Computed values

B1 CaO was studied in r2SCAN, where its elastic stiffness constant C44 equals 79.7 GPa and its elastic stiffness constant C66 equals 79.7 GPa. Measurements on it find a C44 of 80.32 GPa (rock salt, 298 K, sound velocities).